First-principles data

Crystal & Space group & Method & Result \\
\hline
CaAu5Zn & I-4m2, tetragonal & PET-OMat-S (machine-learned potential) & C44 13.98 GPa; Poisson's ratio (Hill) 0.418 \\
Ga3AlAs2Bi2 & Pmm2, orthorhombic & PBEsol & mean atomic volume 27 Å3/atom \\